Ga4Al4As6BiSb (Pm) | DFT-HSE06 | calculated direct band gap: 0.267 eV
Cs2SnCl2At2 (I4/mmm), at 1 GPa | DFT-PBEsol | calculated direct band gap: 1.167 eV